DFT (PBEsol) gives the (100) surface plane of Au4Cu [I4/m, No. 87] (12.8 Å thick layer) a near-Fermi-level density of states (DOS, window half-width ≈ 0.2 eV) of 0.277 states/eV per atom. OFR2 predicts that a Na atom occupying a Zr lattice site (site 3 of 3) in ScZr5Ru4 [P4/mmm, No. 123] (1 out of 20) has a near-Fermi-level density of states (DOS, window half-width ≈ 0.4 eV) of 0.739 states/eV per atom. r2SCAN+SOC predicts that YPdAs [P4/nmm, No. 129] has a near-Fermi-level density of states (DOS, window half-width ≈ 0.4 eV) of 0.104 states/eV per atom. DFT (r2SCAN) gives a neutral Sc antisite on the Ag site in ScZrIrAg [F-43m, No. 216] (relative to the pure elements, supercell of 32 atoms) an E_form of 0.63 eV. DFT (r2SCAN) gives a neutral O vacancy (site 1 of 2) in FeZnSn2O6 [R3, No. 146] (cell size N_atoms = 40) a total magnetization of the cell of 16.03 μ_B and a largest local magnetic moment (spin contribution) of 3.511 μ_B. DFT (PBEsol) gives neutral H in an interstitial position in Be2La2O5 [C2/c, No. 15] (cell size N_atoms = 36) a total magnetization of the cell of 0.990 μ_B and a largest local magnetic moment (spin contribution) of 0.123 μ_B. hybrid DFT (HSE06) gives a F atom occupying a N lattice site (site 4 of 4) in Mo7CrN8 [P3m1, No. 156] (12.5% F-doped) a near-Fermi-level density of states (DOS, window half-width ≈ 0.4 eV) of 0.299 states/eV per atom. AM05 predicts that Pt substituting for Au in YAuBi2 [C2/m] (1 in 8) has a near-Fermi-level density of states (DOS, window half-width ≈ 0.4 eV) of 0.462 states/eV per atom. DFT (r2SCAN) predicts that neutral C in an interstitial position in AlB2-type uranium diboride (cell size N_atoms = 36) has a near-Fermi-level density of states (DOS, window half-width ≈ 0.4 eV) of 0.922 states/eV per atom. PET-OMat-S (machine-learned potential) predicts that SiGe7N16 [R-3] has a ΔEf of 0.12 eV per atom. DFT (LDA) predicts that BaSr3Sb2O [I4mm, No. 107] has a ΔEf of -1.75 eV per atom. vdW-DF predicts that a S atom occupying an O lattice site (site 1 of 2) in MgAl2TiO6 [R3, No. 146] (1 out of 24) (remark: doubtful: it includes the strain energy of another functional's geometry) has a substitution energy E_sub of 5.06 eV. HSEsol predicts that the (010) surface of KTlO [C2/m] (5.4 Å film) has a theoretical bandgap energy of 1.50 eV. DFT (r2SCAN) gives the (100) surface plane of PdTl2Br2Cl4 [I4/mmm, No. 139] (6.9 Å thick layer) an E_surf of 0.11 J m-2. hybrid DFT (HSE06) predicts that a neutral Zr vacancy in Sc4ZrN4 [I4/m, No. 87] (cell size N_atoms = 36) has a near-Fermi-level density of states (DOS, window half-width ≈ 0.4 eV) of 0.257 states/eV per atom. r2SCAN+D3(BJ) gives Br substituting for S (site 2 of 3) in Ta2PdS6 [C2/m] (1 in 18) a near-Fermi-level density of states (DOS, window half-width ≈ 0.4 eV) of 0.158 states/eV per atom.